DFT results

1. K3Pt4Pb4 (I-43m), (110) surface: r2SCAN work function φ 2.41 eV
2. TiTa2Nb2 (C2/m): r2SCAN shear modulus G 38 GPa, E-modulus 107 GPa